Calculated properties

We ran r2SCAN+D3(BJ) on a substitutional Ti impurity at the Sc site (Ti(Sc)) in ScPtAu [I4mm] (x_Ti = 20%) and found that its mean density of states in a window of roughly ±0.4 eV centred on EF is 0.430 states/eV per atom.
We ran PET-OMat-S (machine-learned potential) on ScAuAg [I4mm] and found that its bulk modulus is 101 GPa.
We ran vdW-DF2 on Mg2Ga(0001) surface [P63/mmc] (7.2 Å thick) (remark: doubtful) and found that its mean density of states in a window of roughly ±0.2 eV centred on EF is 0.584 states/eV per atom.
When YSc4N5 [C2/m] is calculated with DFT (PBEsol) (remark: without LO-TO splitting), the highest phonon wavenumber at q = 0 (without LO–TO splitting) is 614 cm⁻¹.